Relaxed structures from a DFT study of interstitial In near the interface of amorphous SiO2 on amorphous InGaZnO4 (model 2)

They can include metastable forms and reference structures, such as a clean host or a free molecule. Learned potentials proposed many of the starting structures, and made any amorphous part.

A periodic cell (Ga20In21O150Si35Zn20, charge +1), relaxed in r2SCAN:
246
Lattice="11 0 0 0 11 0 0 0 26.7144" pbc="T T T"
In 8.415 5.779 0.1
In 0.015 9.021 0.088
Zn 9.033 1.145 0.243
O 6.996 1.438 0.151
O 3.551 9.044 0.189
O 7.267 3.942 0.524
Zn 10.73 3.508 0.621
O 6.736 6.908 0.753
O 6.813 9.486 0.914
Zn 5.911 0.177 1.017
O 9.758 10.534 0.997
Ga 2.557 10.52 1.127
Zn 2.672 7.558 1.262
O 9.739 7.791 1.297
Zn 2.356 2.55 1.736
O 3.964 6.228 1.693
O 4.234 0.059 1.812
O 9.54 2.402 1.791
O 1.444 9.176 1.823
O 1.017 4.075 2.022
O 9.078 5.316 2.103
O 1.623 0.849 2.167
In 8.501 9.215 2.271
Zn 10.709 6.54 2.362
Zn 10.566 0.72 2.452
In 7.888 3.431 2.581
In 5.722 6.657 2.592
O 3.529 3.324 2.98
O 1.487 6.832 2.95
In 2.835 5.241 3.194
O 6.591 1.991 3.346
O 7.463 7.636 3.462
Ga 4.55 10.261 3.479
O 8.93 10.813 3.535
O 6.742 5.062 3.646
Ga 1.614 8.59 3.648
O 3.519 8.755 3.715
In 0.049 3.606 3.796
Ga 8.482 5.979 3.837
O 6.35 10.183 3.765
Zn 4.812 2.389 4.028
Zn 1.904 0.83 4.268
O 0.147 1.637 4.259
Ga 7.354 0.659 4.41
O 9.132 4.067 4.404
O 4.425 6.259 4.423
O 10.056 6.737 4.424
O 3.841 0.628 4.498
O 0.895 10.015 4.622
O 1.524 4.641 5.082
Zn 6.86 8.675 5.116
Zn 10.068 0.097 5.152
Ga 5.714 5.145 5.328
Ga 3.7 7.716 5.458
O 8.601 1.339 5.641
O 4.555 3.641 5.608
O 1.773 7.783 5.551
O 5.006 9.017 5.974
Ga 2.748 3.614 6.129
In 0.235 6.337 6.108
O 6.625 6.74 6.134
O 8.281 9.574 6.095
O 6.139 0.976 6.24
O 2.342 1.798 6.293
In 8.995 3.244 6.397
O 7.019 4.234 6.415
In 4.272 0.08 6.516
Ga 1.063 9.483 6.465
O 10.954 10.97 6.94
O 3.945 6.678 7.041
O 9.526 5.317 7.123
Zn 7.814 0.392 7.272
Zn 6.099 2.701 7.256
Ga 7.707 5.8 7.329
O 2.661 9.889 7.267
Ga 0.859 1.488 7.408
O 10.841 3.013 7.41
O 10.841 8.322 7.445
Zn 5.537 7.753 7.493
Ga 9.025 8.843 7.564
O 2.765 4.111 7.892
O 8.004 2.279 8.119
O 1.034 6.105 8.185
Ga 2.933 5.941 8.355
O 8.179 7.414 8.366
O 4.377 0.622 8.595
Zn 10.921 4.534 8.608
O 8.342 10.137 8.773
Zn 3.294 2.506 8.867
O 5.354 3.075 8.999
O 1.616 1.446 9.095
O 7.15 5.259 9.082
O 5.381 8.732 9.066
Ga 0.624 7.817 9.223
In 3.505 9.713 9.171
O 2.533 7.759 9.566
Ga 8.565 2.728 9.783
O 4.096 5.742 9.825
Ga 8.675 6.195 9.822
Ga 5.6 4.658 9.911
O 0.47 9.581 10.025
Zn 9.822 10.592 9.973
O 9.466 4.404 10.136
O 9.902 1.523 10.198
O 10.302 7.07 10.259
In 7.028 8.984 10.255
In 5.239 1.345 10.413
Ga 0.64 2.012 10.517
O 3.648 2.629 10.862
O 1.009 3.806 10.9
O 7.31 2.192 11.071
Ga 3.631 7.09 11.125
O 3.456 10.592 11.063
O 7.84 7.16 11.18
O 6.08 10.635 11.307
O 8.723 9.767 11.504
Ga 2.717 3.91 11.676
In 1.526 10.121 11.734
O 5.829 4.765 11.753
Zn 10.556 4.727 11.883
O 5.229 7.858 11.878
O 0.861 1.105 12.095
O 2.92 5.691 12.247
In 9.615 7.971 12.245
O 2.643 8.276 12.3
In 7.664 0.451 12.352
Zn 6.857 3.406 12.632
In 4.367 9.647 12.735
In 6.637 6.444 12.75
O 10.709 6.317 12.886
Zn 1.406 7.05 13.163
O 0.232 9.103 13.308
O 6.162 1.827 13.444
O 8.049 4.765 13.444
O 2.587 3.42 13.473
O 10.341 3.511 13.682
O 8.962 0.824 13.82
O 2.378 10.536 13.808
In 0.949 2.115 13.862
O 8.116 7.612 13.851
In 3.447 5.12 14.248
O 5.521 10.468 14.208
O 5.261 6.226 14.427
Si 9.114 4.178 14.532
Si 1.081 9.881 14.482
Si 5.571 0.993 14.705
O 0.119 0.104 15.023
Si 9.474 0.06 15.107
O 2.11 6.497 15.087
O 4.127 1.583 15.186
O 8.842 9.609 15.321
O 8.216 3.135 15.418
Si 8.093 8.19 15.357
O 3.964 8.248 15.583
O 9.725 5.165 15.705
Si 5.248 7.267 15.705
O 1.62 2.452 15.791
O 6.534 8.195 15.812
O 1.377 8.929 15.752
O 6.547 1.175 16.012
Si 2.465 7.777 16.033
Si 3.185 2.431 16.147
O 3.818 4.019 16.182
Si 7.894 1.935 16.444
O 9.162 0.916 16.454
O 8.819 7.387 16.551
O 5.038 6.265 16.967
Si 9.299 5.954 17.07
In 10.838 3.021 17.384
Si 4.595 4.795 17.444
O 2.518 7.512 17.614
O 3.259 1.929 17.676
O 5.854 3.926 17.875
O 8.145 5.152 17.878
O 7.908 2.487 17.967
O 10.496 6.193 18.146
O 0.899 0.787 18.488
Si 7.341 3.898 18.51
O 3.594 4.87 18.684
Si 2.243 1.702 18.895
Si 2.577 7.906 19.178
O 10.012 9.749 19.29
O 1.597 3.122 19.352
O 2.971 9.447 19.433
Si 10.965 0.036 19.638
Si 10.86 6.527 19.705
O 1.147 7.489 19.777
O 3.119 0.999 20.036
O 3.678 7.082 20.005
O 7.374 3.901 20.116
Si 3.821 5.496 20.178
O 9.996 1.142 20.341
O 0.165 5.083 20.418
O 9.724 7.408 20.466
Si 9.36 8.985 20.631
Si 2.665 10.541 20.593
Si 1.338 3.997 20.719
O 5.291 5.275 20.718
O 1.068 10.579 20.729
O 7.769 9.067 20.971
O 2.69 4.801 21.096
Si 6.515 4.473 21.38
Si 9.441 0.611 21.795
O 1.047 2.868 21.823
O 9.894 10.004 21.835
O 7.821 0.553 21.871
O 3.279 10.337 22.029
O 5.875 3.275 22.245
O 7.383 5.486 22.249
Si 7.312 10.025 22.239
O 5.73 9.858 22.368
O 10.072 1.548 22.937
Si 4.477 10.588 23.069
Si 0.497 2.274 23.221
O 4.898 1.117 23.326
O 9.658 5.012 23.402
O 8.825 7.426 23.366
Si 8.291 5.894 23.526
Si 5.322 2.64 23.61
O 7.94 9.781 23.718
O 1.409 1.217 24.05
O 3.962 3.356 24.185
O 0.501 3.499 24.25
O 0.965 6.024 24.289
Si 8.915 8.672 24.403
Si 10.803 4.915 24.517
O 3.967 9.963 24.453
O 6.478 2.814 24.743
O 3.224 7.389 24.811
O 7.584 5.64 24.924
O 10.366 9.14 24.851
Si 2.081 6.395 25.404
Si 4.029 8.669 25.415
O 5.604 8.302 25.468
Si 1.232 1.268 25.682
Si 3.483 3.533 25.722
O 8.182 8.199 25.797
O 2.789 4.978 25.907
O 10.251 4.919 26.06
O 10.804 1.828 26.202
O 2.396 2.378 26.267
O 1.568 10.809 26.277
Si 6.39 2.9 26.369
O 1.322 7.148 26.614
Si 6.762 8.255 26.561
O 4.785 3.182 26.665

A periodic cell (Ga20In21O150Si35Zn20, charge +2, net moment 1 μB), relaxed in r2SCAN:
246
Lattice="11 0 0 0 11 0 0 0 26.7144" pbc="T T T"
In 10.982 9.044 0.048
In 8.415 5.83 0.109
Zn 9.014 1.174 0.226
O 6.977 1.487 0.157
O 3.512 9.05 0.168
O 7.236 3.987 0.54
Zn 10.725 3.53 0.598
O 6.712 6.936 0.756
Zn 5.871 0.199 0.939
O 6.759 9.504 0.913
O 9.725 10.549 0.977
Ga 2.532 10.521 1.097
Zn 2.65 7.559 1.237
O 9.712 7.795 1.262
Zn 2.354 2.554 1.713
O 3.945 6.238 1.7
O 4.215 0.069 1.781
O 9.553 2.422 1.805
O 1.426 9.182 1.817
O 1.023 4.089 2.004
O 9.082 5.335 2.105
O 1.607 0.854 2.15
In 8.473 9.224 2.234
Zn 10.707 6.575 2.339
Zn 10.558 0.717 2.427
In 7.886 3.455 2.562
In 5.711 6.667 2.588
O 3.481 3.304 3.025
O 1.476 6.839 2.963
In 2.821 5.24 3.181
O 6.603 2.011 3.348
Ga 4.559 10.27 3.438
O 7.457 7.651 3.458
O 8.945 10.797 3.525
O 6.746 5.078 3.648
Ga 1.632 8.603 3.629
O 3.538 8.759 3.714
In 0.037 3.587 3.752
Ga 8.486 6.001 3.827
O 6.352 10.189 3.771
Zn 4.824 2.39 4.012
Zn 1.917 0.826 4.218
O 0.163 1.633 4.27
Ga 7.379 0.66 4.364
O 9.141 4.08 4.395
O 4.429 6.254 4.434
O 10.05 6.774 4.42
O 3.849 0.626 4.472
O 0.92 10.013 4.629
Zn 10.092 0.092 5.136
O 1.524 4.629 5.085
Zn 6.869 8.688 5.108
Ga 5.731 5.149 5.324
Ga 3.722 7.716 5.456
O 8.604 1.319 5.621
O 4.584 3.633 5.617
O 1.8 7.785 5.56
O 5.015 9.017 5.996
Ga 2.766 3.589 6.1
In 0.272 6.333 6.051
O 6.653 6.753 6.147
O 8.282 9.571 6.118
O 6.133 0.98 6.252
O 2.388 1.769 6.306
In 8.996 3.226 6.356
O 7.04 4.245 6.42
In 4.265 0.093 6.492
Ga 1.095 9.471 6.463
O 10.961 10.942 6.944
O 9.559 5.32 7.091
O 3.971 6.682 7.063
Zn 7.807 0.376 7.243
Zn 6.1 2.707 7.231
Ga 7.74 5.804 7.316
O 2.676 9.897 7.292
Ga 0.882 1.459 7.385
O 10.85 2.973 7.356
Zn 5.562 7.757 7.495
O 10.886 8.306 7.474
Ga 9.085 8.858 7.558
O 2.791 4.063 7.879
O 8.017 2.265 8.097
O 1.099 6.102 8.185
Ga 2.985 5.871 8.341
O 8.273 7.416 8.392
Zn 10.949 4.526 8.466
O 4.419 0.607 8.61
O 8.387 10.138 8.783
Zn 3.326 2.46 8.859
O 5.402 3.066 9.008
O 1.624 1.44 9.086
O 7.144 5.305 9.083
O 5.434 8.686 9.108
Ga 0.685 7.78 9.222
In 3.574 9.699 9.16
O 2.587 7.776 9.644
Ga 8.594 2.712 9.748
Ga 8.706 6.175 9.792
Ga 5.639 4.637 9.928
O 4.106 5.687 9.857
O 9.505 4.396 10.02
Zn 9.876 10.594 9.968
O 0.463 9.502 10.073
O 9.924 1.521 10.196
In 7.121 8.98 10.229
O 10.44 6.903 10.324
In 5.314 1.342 10.399
Ga 0.65 2.054 10.485
O 1.083 3.844 10.847
O 3.696 2.603 10.867
O 7.359 2.168 11.069
Ga 3.704 7.095 11.122
O 3.519 10.57 11.076
O 7.96 7.147 11.197
O 6.153 10.621 11.325
Zn 10.788 5.138 11.462
O 8.775 9.748 11.521
Ga 2.766 3.901 11.651
In 1.59 10.117 11.715
O 5.914 4.723 11.792
O 5.32 7.798 11.879
O 0.889 1.104 12.028
O 2.989 5.694 12.269
In 9.682 7.974 12.304
In 7.757 0.444 12.369
O 2.757 8.312 12.401
Zn 6.975 3.355 12.658
In 6.752 6.403 12.734
In 4.545 9.638 12.668
O 10.836 6.305 12.954
Zn 1.546 7.02 13.129
O 0.252 9.155 13.238
O 8.301 4.601 13.42
O 6.245 1.794 13.498
O 2.643 3.401 13.452
O 9.051 0.865 13.843
In 1.217 1.827 13.886
O 8.198 7.519 13.898
O 2.267 10.713 13.872
In 3.689 5.007 14.175
O 5.568 10.434 14.239
O 10.648 3.435 14.377
O 5.425 6.128 14.436
Si 1.053 9.847 14.485
Si 9.163 4.06 14.679
Si 5.654 0.954 14.759
Si 9.474 0.078 15.163
O 4.189 1.52 15.226
O 2.174 6.226 15.211
O 0.111 10.997 15.159
O 8.803 9.621 15.258
Si 8.096 8.194 15.368
O 8.14 3.141 15.53
O 3.968 8.069 15.49
O 1.402 8.719 15.582
Si 5.312 7.19 15.697
O 1.769 2.492 15.774
O 6.524 8.208 15.76
O 9.661 5.179 15.866
In 0.805 4.459 15.991
Si 2.501 7.645 16.041
O 6.578 1.143 16.097
Si 3.318 2.39 16.227
O 3.964 3.965 16.191
O 9.162 0.895 16.511
Si 7.921 1.917 16.569
O 8.763 7.428 16.624
O 5.147 6.216 16.976
Si 9.19 6.012 17.224
Si 4.664 4.766 17.492
O 2.542 7.552 17.628
O 3.233 1.921 17.742
O 5.857 3.86 18.003
O 8.055 5.193 17.997
O 7.972 2.498 18.07
O 10.449 6.216 18.21
O 0.783 0.793 18.437
Si 7.351 3.871 18.633
O 3.569 4.91 18.636
Si 2.054 1.762 18.854
Si 2.565 7.953 19.212
O 1.432 3.205 19.254
O 9.875 9.786 19.273
O 2.971 9.489 19.462
Si 10.859 0.065 19.589
Si 10.83 6.579 19.776
O 1.112 7.546 19.758
O 2.905 1.093 20.049
O 3.635 7.082 20.026
O 7.395 3.893 20.229
Si 3.78 5.49 20.162
O 9.927 1.165 20.345
O 0.124 5.153 20.495
O 9.679 7.458 20.497
Si 9.276 9.03 20.636
Si 2.554 10.606 20.582
Si 1.264 4.002 20.673
O 5.261 5.253 20.668
O 0.956 10.52 20.659
O 2.65 4.764 21.043
O 7.684 9.093 20.973
Si 6.461 4.492 21.425
Si 9.374 0.64 21.794
O 0.987 2.867 21.778
O 9.81 10.03 21.847
O 7.752 0.588 21.874
O 3.174 10.448 22.027
Si 7.224 10.065 22.229
O 5.8 3.295 22.267
O 7.273 5.54 22.304
O 5.636 9.913 22.327
O 10.019 1.566 22.94
Si 4.392 10.63 23.055
Si 0.45 2.292 23.191
O 4.846 1.137 23.391
O 9.585 5.04 23.404
O 8.774 7.462 23.372
Si 8.229 5.938 23.549
Si 5.267 2.665 23.637
O 7.836 9.804 23.715
O 1.371 1.245 24.033
O 3.913 3.394 24.202
O 0.455 3.523 24.213
O 0.913 6.046 24.278
Si 8.85 8.723 24.389
O 3.897 9.953 24.422
Si 10.751 4.932 24.496
O 6.432 2.865 24.758
O 3.185 7.381 24.804
O 10.3 9.209 24.828
O 7.545 5.69 24.96
Si 2.027 6.404 25.395
Si 3.985 8.671 25.39
O 5.562 8.313 25.456
Si 1.196 1.283 25.661
Si 3.439 3.559 25.736
O 8.143 8.251 25.799
O 2.721 4.991 25.929
O 10.222 4.931 26.05
O 10.773 1.851 26.191
O 2.364 2.385 26.27
O 1.525 10.822 26.262
Si 6.355 2.95 26.381
O 1.278 7.173 26.606
Si 6.718 8.274 26.55
O 4.745 3.218 26.686

A periodic cell (Ga20In21O150Si35Zn20, charge +3), relaxed in r2SCAN:
246
Lattice="11 0 0 0 11 0 0 0 26.7144" pbc="T T T"
In 10.963 9.062 0.01
In 8.405 5.878 0.11
O 3.495 9.077 0.15
Zn 8.982 1.194 0.228
O 6.955 1.523 0.158
O 7.203 4.032 0.537
Zn 10.7 3.55 0.599
O 6.685 6.981 0.723
Zn 5.849 0.234 0.94
O 6.751 9.547 0.889
O 9.711 10.561 0.949
Ga 2.507 10.541 1.09
Zn 2.636 7.593 1.235
O 9.683 7.798 1.211
Zn 2.325 2.569 1.734
O 3.926 6.264 1.692
O 4.189 0.093 1.769
O 9.529 2.443 1.801
O 1.404 9.2 1.807
O 1 4.111 2.005
O 1.579 0.866 2.147
O 9.065 5.361 2.097
In 8.463 9.241 2.202
Zn 10.693 6.602 2.312
Zn 10.541 0.734 2.412
In 7.865 3.49 2.548
In 5.695 6.696 2.564
O 1.453 6.864 2.96
O 3.445 3.323 3.05
In 2.797 5.266 3.168
O 6.584 2.04 3.321
O 7.44 7.679 3.424
Ga 4.537 10.291 3.423
O 8.934 10.823 3.489
O 6.727 5.111 3.636
Ga 1.619 8.629 3.618
O 3.525 8.776 3.698
In 0.013 3.606 3.751
Ga 8.47 6.035 3.813
O 6.333 10.22 3.754
Zn 4.811 2.408 4.007
Zn 1.897 0.856 4.216
Ga 7.377 0.685 4.313
O 0.135 1.653 4.266
O 9.12 4.121 4.388
O 4.403 6.274 4.433
O 10.03 6.819 4.402
O 3.834 0.647 4.458
O 0.902 10.036 4.619
Zn 10.062 0.105 5.12
O 1.504 4.663 5.077
Zn 6.854 8.717 5.076
Ga 5.713 5.179 5.306
Ga 3.709 7.733 5.453
O 8.577 1.355 5.591
O 4.58 3.654 5.615
O 1.798 7.813 5.557
In 0.264 6.363 6.016
O 4.994 9.044 5.977
O 8.29 9.605 6.05
Ga 2.755 3.614 6.068
O 6.637 6.806 6.116
O 6.104 1.031 6.253
O 2.355 1.8 6.255
In 8.954 3.266 6.336
O 7.014 4.298 6.424
Ga 1.088 9.507 6.446
In 4.256 0.117 6.473
O 10.94 10.972 6.936
O 9.528 5.388 7.076
O 3.968 6.702 7.092
Zn 7.777 0.433 7.204
Zn 6.063 2.758 7.227
Ga 0.849 1.513 7.333
O 10.82 3.03 7.312
Ga 7.714 5.869 7.292
O 2.663 9.934 7.283
O 10.882 8.332 7.444
Zn 5.55 7.801 7.476
Ga 9.09 8.907 7.493
O 2.802 4.065 7.856
O 7.987 2.323 8.089
O 1.091 6.117 8.177
Ga 2.972 5.856 8.341
Zn 10.875 4.584 8.424
O 8.245 7.507 8.377
O 4.413 0.661 8.596
O 8.405 10.218 8.701
Zn 3.33 2.464 8.832
O 1.612 1.489 9.024
O 5.434 3.111 9.046
O 7.085 5.421 9.066
O 5.424 8.758 9.073
In 3.555 9.749 9.144
Ga 0.669 7.802 9.182
O 2.575 7.8 9.639
Ga 8.583 2.757 9.738
Ga 8.668 6.239 9.774
Zn 9.921 10.682 9.852
O 9.472 4.457 10.003
Ga 5.648 4.688 9.953
O 3.982 5.58 9.964
O 0.45 9.517 10.046
O 9.947 1.597 10.107
In 7.165 9.059 10.1
O 10.403 6.948 10.273
In 5.32 1.389 10.386
Ga 0.671 2.131 10.422
O 3.656 2.599 10.859
O 1.107 3.883 10.938
O 3.454 10.635 11.046
O 7.403 2.182 11.116
Ga 3.569 7.141 11.142
O 7.918 7.244 11.164
O 6.148 10.64 11.28
Zn 10.815 5.235 11.42
O 8.824 9.832 11.412
Ga 2.885 4.065 11.55
In 1.53 10.133 11.711
O 6.039 4.755 11.813
O 5.208 7.814 11.807
O 0.814 1.105 11.931
In 9.675 8.068 12.24
O 2.926 5.797 12.323
In 7.768 0.43 12.351
O 2.684 8.421 12.436
In 4.532 9.671 12.552
Zn 7.072 3.384 12.727
In 6.645 6.561 12.682
O 10.807 6.427 12.892
Zn 1.494 7.126 13.305
O 2.861 3.467 13.38
O 0.234 9.242 13.375
O 6.365 1.744 13.571
In 1.477 1.974 13.618
O 8.564 4.327 13.609
O 8.164 7.627 13.813
O 2.164 10.95 13.918
O 8.624 0.018 14.126
O 5.403 10.398 14.208
In 3.6 5.157 14.259
O 10.417 2.501 14.489
O 5.442 6.199 14.461
Si 1.074 9.968 14.565
Si 5.636 0.88 14.745
Si 9.248 3.598 14.847
O 2.263 6.506 15.13
O 4.247 1.612 15.227
Si 8.273 7.793 15.419
Si 9.38 10.585 15.41
O 0.01 10.91 15.421
O 1.787 2.445 15.686
O 8.036 2.864 15.673
O 4.183 8.197 15.666
O 1.646 8.969 15.672
Si 5.432 7.189 15.79
O 9.181 9.063 15.859
O 6.772 8.025 15.972
O 8.869 6.495 16.15
Si 2.66 7.79 16.061
O 6.484 0.824 16.162
Si 3.328 2.471 16.185
O 3.931 4.033 16.208
O 10.073 4.266 16.215
In 10.951 1.924 16.477
O 9.098 0.684 16.655
Si 7.737 1.651 16.687
O 5.202 6.186 17.034
Si 9.46 5.457 17.218
Si 4.69 4.755 17.526
O 2.609 7.564 17.639
O 3.191 2.023 17.714
O 5.894 3.812 17.967
O 8.318 4.785 18.124
O 7.788 2.17 18.206
O 10.524 6.159 18.197
O 0.682 1.05 18.338
Si 7.333 3.65 18.707
O 3.623 4.885 18.697
Si 2.105 1.93 18.894
Si 2.593 7.979 19.201
O 9.813 9.914 19.174
O 1.423 3.317 19.304
O 3.012 9.523 19.439
Si 10.777 0.171 19.555
Si 10.847 6.636 19.736
O 1.113 7.629 19.721
O 2.923 1.148 20.007
O 3.633 7.11 20.055
Si 3.814 5.524 20.197
O 9.897 1.292 20.313
O 7.303 3.717 20.295
O 9.672 7.553 20.378
O 0.969 10.634 20.472
Si 2.575 10.646 20.524
O 0.145 5.263 20.564
Si 9.246 9.108 20.552
O 5.304 5.302 20.679
Si 1.269 4.109 20.752
O 7.667 9.17 20.917
O 2.685 4.812 21.098
Si 6.43 4.454 21.458
O 9.834 10.123 21.727
O 7.728 0.644 21.834
Si 9.343 0.719 21.768
O 0.984 2.925 21.8
O 3.13 10.515 21.99
Si 7.194 10.117 22.191
O 5.675 3.316 22.292
O 7.305 5.473 22.299
O 5.606 9.97 22.294
O 10.004 1.62 22.914
Si 4.347 10.65 23.044
Si 0.438 2.332 23.21
O 8.728 7.48 23.321
O 4.793 1.144 23.432
O 9.604 5.072 23.407
Si 8.232 5.942 23.542
O 7.857 9.844 23.644
Si 5.192 2.68 23.675
O 1.34 1.262 24.036
O 3.839 3.4 24.236
O 0.449 3.548 24.242
O 0.92 6.064 24.281
Si 8.834 8.738 24.345
O 3.817 9.924 24.364
Si 10.751 4.965 24.515
O 6.377 2.9 24.767
O 3.202 7.357 24.822
O 10.292 9.202 24.775
O 7.551 5.714 24.954
Si 2.02 6.415 25.413
O 5.553 8.386 25.421
Si 3.964 8.681 25.376
Si 1.161 1.297 25.669
Si 3.394 3.569 25.777
O 8.118 8.301 25.756
O 2.678 4.998 25.978
O 10.215 4.967 26.062
O 10.737 1.868 26.184
O 2.326 2.387 26.295
O 1.491 10.83 26.255
Si 6.322 2.985 26.393
Si 6.702 8.323 26.523
O 1.263 7.207 26.602
O 4.71 3.233 26.711

A periodic cell (Ga20In21O150Si35Zn20, charge +3), relaxed in r2SCAN:
246
Lattice="11 0 0 0 11 0 0 0 26.7144" pbc="T T T"
O 4.724 3.148 0.026
In 10.952 9.079 0.043
In 8.346 5.817 0.123
O 1.274 7.017 0.076
O 6.959 1.465 0.198
O 3.493 9.101 0.167
Zn 8.952 1.141 0.256
Zn 10.651 3.448 0.597
O 7.207 3.979 0.6
O 6.665 6.94 0.746
O 6.767 9.502 0.927
Zn 5.845 0.173 0.978
O 9.708 10.54 1.003
Ga 2.494 10.543 1.117
O 9.753 7.761 1.223
Zn 2.736 7.644 1.288
Zn 2.308 2.59 1.706
Zn 10.989 6.316 1.701
O 4.178 0.073 1.81
O 3.941 6.265 1.757
O 1.427 9.162 1.833
O 9.517 2.398 1.851
O 0.948 4.153 1.961
O 9.125 5.357 2.128
O 1.557 0.877 2.152
In 8.509 9.186 2.23
Zn 10.512 0.716 2.468
In 7.91 3.501 2.637
In 5.749 6.646 2.609
O 3.369 3.314 3.094
O 1.332 6.766 3.052
In 2.822 5.294 3.252
O 6.597 2.058 3.399
O 7.479 7.674 3.437
Ga 4.523 10.248 3.457
O 8.93 10.787 3.538
Ga 1.535 8.536 3.647
O 6.82 5.115 3.692
O 3.472 8.746 3.725
In 0.098 3.581 3.77
Ga 8.626 6.09 3.83
O 6.32 10.21 3.775
Zn 4.79 2.404 3.996
Zn 1.903 0.785 4.191
O 0.184 1.634 4.339
Ga 7.367 0.67 4.37
O 4.467 6.256 4.449
O 3.822 0.627 4.478
O 9.244 4.134 4.459
O 0.875 9.982 4.651
O 9.815 6.965 4.88
Zn 6.881 8.687 5.08
Zn 10.082 0.056 5.159
O 1.536 4.615 5.161
Ga 5.781 5.149 5.344
Ga 3.716 7.721 5.449
O 8.619 1.321 5.63
O 4.61 3.638 5.634
O 1.794 7.758 5.59
O 5.025 9.01 5.973
Ga 2.806 3.58 6.142
In 0.271 6.293 6.128
O 8.284 9.559 6.105
O 6.674 6.729 6.215
O 6.151 0.954 6.277
O 2.45 1.76 6.387
In 9.052 3.217 6.391
O 7.075 4.207 6.443
In 4.268 0.091 6.487
Ga 1.103 9.423 6.477
O 3.988 6.671 7.04
O 10.972 10.899 7.007
Zn 7.836 0.338 7.232
Zn 6.129 2.675 7.248
O 9.583 5.249 7.326
O 2.689 9.876 7.284
Ga 0.927 1.411 7.394
Ga 7.758 5.752 7.353
O 10.865 2.898 7.456
Zn 5.559 7.764 7.486
Ga 9.107 8.767 7.483
O 10.923 8.281 7.562
O 2.814 4.039 7.939
O 8.054 2.223 8.125
O 1.163 6.081 8.232
Ga 3.058 5.866 8.346
Zn 0.143 4.433 8.539
O 8.297 7.405 8.47
O 4.387 0.608 8.604
O 8.494 10.108 8.721
Zn 3.329 2.41 8.896
O 1.596 1.374 9.141
O 5.45 2.982 9.058
O 7.213 5.209 9.139
O 5.476 8.704 9.099
In 3.58 9.688 9.153
Ga 0.801 7.737 9.265
O 2.712 7.719 9.63
Zn 10.146 10.46 9.656
Ga 8.587 2.733 9.751
O 4.238 5.682 9.812
Ga 8.811 6.086 9.774
Ga 5.685 4.557 9.966
In 7.263 8.857 10.133
O 0.75 9.508 10.054
O 9.529 4.331 10.151
O 9.815 1.386 10.347
In 5.299 1.252 10.423
O 10.585 6.846 10.427
Ga 0.595 1.976 10.517
O 1.06 3.812 10.662
O 3.738 2.668 10.948
O 7.368 2.202 11.131
Ga 3.881 7.093 11.077
O 3.698 10.66 11.07
O 8.107 7.035 11.205
O 6.441 10.606 11.226
O 9.075 9.565 11.324
Ga 2.676 3.984 11.536
Zn 10.811 5.043 11.506
O 5.525 7.803 11.805
In 1.766 10.156 11.79
In 8.317 0.409 11.866
O 5.893 4.692 11.873
O 0.898 1.087 12.063
O 3.17 5.694 12.224
In 9.857 7.856 12.299
O 2.991 8.398 12.333
In 4.845 9.664 12.548
Zn 7.078 3.285 12.685
In 6.881 6.371 12.739
O 0.203 6.082 13.055
Zn 1.903 7.091 13.199
O 0.405 8.977 13.284
O 2.38 3.612 13.397
O 8.234 4.6 13.523
In 4.387 4.439 13.677
O 8.594 0.695 13.835
O 5.592 2.717 13.822
O 8.399 7.391 13.834
O 5.396 0.017 13.93
O 2.156 10.776 13.933
In 1.251 1.777 13.973
O 10.485 3.284 14.006
O 5.429 6.133 14.322
Si 0.959 9.877 14.545
Si 5.274 1.372 14.74
Si 9.153 3.947 14.692
In 0.891 4.791 14.701
O 10.896 0.063 14.981
Si 9.243 10.966 15.099
O 3.729 1.679 15.227
O 2.028 6.469 15.19
Si 8.139 8.027 15.306
O 8.966 9.393 15.271
O 3.94 8.137 15.402
O 6.529 8.223 15.447
Si 5.27 7.22 15.549
O 8.19 3.058 15.601
O 1.529 3.004 15.739
O 9.911 5.019 15.793
O 1.401 8.955 15.777
O 6.233 1.401 16.052
O 3.95 4.13 16.138
Si 2.481 7.784 16.072
Si 3.049 2.733 16.245
O 8.781 0.664 16.46
O 8.597 7.103 16.535
Si 7.699 1.848 16.572
O 5.186 6.349 16.899
Si 9.355 5.833 17.173
Si 4.693 4.906 17.43
O 2.646 7.636 17.643
O 2.991 2.134 17.698
O 5.939 4.049 17.901
O 8.379 4.89 18.005
O 7.759 2.317 18.104
O 10.544 6.314 18.137
O 0.643 0.902 18.415
Si 7.364 3.791 18.627
O 3.626 4.993 18.611
Si 1.888 1.89 18.854
Si 2.605 8.027 19.229
O 1.271 3.305 19.303
O 9.792 9.878 19.253
O 3.001 9.565 19.484
Si 10.782 0.14 19.588
Si 10.844 6.676 19.727
O 1.131 7.637 19.735
O 2.812 1.196 19.977
O 3.651 7.134 20.054
O 7.327 3.845 20.219
Si 3.778 5.535 20.157
O 9.875 1.232 20.388
O 9.663 7.536 20.421
O 0.082 5.284 20.526
Si 2.52 10.708 20.544
Si 9.232 9.089 20.61
O 0.922 10.576 20.605
Si 1.192 4.11 20.712
O 5.229 5.248 20.726
O 2.617 4.826 21.011
O 7.647 9.125 20.973
Si 6.429 4.452 21.436
Si 9.331 0.674 21.826
O 9.782 10.067 21.836
O 7.71 0.607 21.921
O 0.927 2.998 21.852
O 3.157 10.624 21.991
Si 7.185 10.074 22.241
O 5.783 3.256 22.299
O 7.287 5.473 22.306
O 5.596 9.909 22.336
O 9.984 1.595 22.975
Si 4.354 10.639 23.053
Si 0.409 2.331 23.227
O 8.744 7.437 23.367
O 4.876 1.093 23.515
O 9.585 5.03 23.464
Si 8.211 5.91 23.557
Si 5.276 2.639 23.684
O 7.814 9.786 23.717
O 1.333 1.253 24.041
O 3.907 3.355 24.241
O 0.422 3.508 24.323
O 3.779 9.876 24.347
O 0.9 6.035 24.395
Si 8.825 8.699 24.38
Si 10.729 4.928 24.57
O 6.431 2.879 24.811
O 10.283 9.174 24.822
O 3.152 7.331 24.942
O 7.513 5.673 24.965
Si 3.95 8.674 25.392
Si 2.027 6.322 25.516
O 5.535 8.367 25.461
Si 1.151 1.255 25.664
Si 3.433 3.486 25.772
O 8.117 8.238 25.795
O 2.722 4.912 26.007
O 10.195 4.942 26.132
O 10.724 1.797 26.216
O 2.337 2.327 26.3
O 1.474 10.79 26.271
Si 6.342 2.93 26.432
Si 6.697 8.29 26.549
